crystal & symmetry & method & result & lab value \\
\hline
K2Mg3Te4 & C222 & r2SCAN+rVV10 & D_calc 3.59 g/cc; energy relative to competing phases 23 meV per atom; crystal binding energy relative to isolated atoms 3.05 eV/atom & - \\
LiAgTe & F-43m & r2SCAN+rVV10 & D_calc 5.70 g/cc; energy relative to competing phases 25 meV per atom; crystal binding energy relative to isolated atoms 3.04 eV/atom & - \\
Co2P & Fm-3m & PBEsol & D_calc 7.47 g/cc; energy relative to competing phases -74 meV per atom; DOS(EF) 0.47 per eV per atom & Co2P (Pnma): density 7.4 g/cm³ (pycnometry) \\
YThH4 & P4/mmm & r2SCAN & D_calc 7.08 g/cc; energy relative to competing phases -2 meV per atom; crystal binding energy relative to isolated atoms 3.92 eV/atom; DOS(EF) 0.22 per eV per atom & - \\
FeIr5 & Cmmm & r2SCAN & D_calc 20.13 g/cc; energy relative to competing phases 26 meV per atom; DOS(EF) 0.85 per eV per atom & - \\
Ca2FePdH6 & P-3m1 & r2SCAN & D_calc 3.95 g/cc; energy relative to competing phases 121 meV per atom; crystal binding energy relative to isolated atoms 3.14 eV/atom & - \\
La3Ni2N3 & I4/mmm & r2SCAN & D_calc 7.09 g/cc; energy relative to competing phases 52 meV per atom; crystal binding energy relative to isolated atoms 5.55 eV/atom; DOS(EF) 0.39 per eV per atom & - \\
Mg5SiSb2 & R-3m & r2SCAN+rVV10 & D_calc 3.39 g/cc; energy relative to competing phases 4 meV per atom; crystal binding energy relative to isolated atoms 2.81 eV/atom & - \\